According to a relaxation time of 10 fs in r2SCAN, GaGe2Te [R3m] (temperature: 300, doping: 20) has a (S²σ)_max for electron doping (CRTA, τ = 10 fs, T = 300 K) of 4.0 μW/(cm K²) and a maximum p-type power factor at 300 K (τ = 10 fs) of 3.9 μW/(cm K²).

At the a relaxation time of 10 fs in r2SCAN level, KNa2Cu3Sb2 [R-3m] (temperature: 300, doping: 20) shows a (S²σ)_max for electron doping (CRTA, τ = 10 fs, T = 300 K) of 16.1 μW/(cm K²) and a maximum p-type power factor at 300 K (τ = 10 fs) of 6.5 μW/(cm K²).

According to a relaxation time of 10 fs in r2SCAN, BaCdTe2 [I4/mcm] (temperature: 300, doping: 20) has a (S²σ)_max for electron doping (CRTA, τ = 10 fs, T = 300 K) of 21.5 μW/(cm K²) and a maximum p-type power factor at 300 K (τ = 10 fs) of 8.8 μW/(cm K²).

At the a relaxation time of 10 fs in r2SCAN level, SbAsTe3 [P-3m1] (temperature: 300, doping: 18) shows a (S²σ)_max for electron doping (CRTA, τ = 10 fs, T = 300 K) of 39.3 μW/(cm K²) and a maximum p-type power factor at 300 K (τ = 10 fs) of 10.9 μW/(cm K²).

According to a relaxation time of 10 fs in r2SCAN with spin-orbit coupling, Te3S [P3_121] (temperature: 300, doping: 19) has a (S²σ)_max for electron doping (CRTA, τ = 10 fs, T = 300 K) of 6.7 μW/(cm K²) and a maximum p-type power factor at 300 K (τ = 10 fs) of 31.1 μW/(cm K²).